Rb2TeO3 (P-3), (0001) surface
functional: r2SCAN
surface energy per unit area: 0.2 J/m^2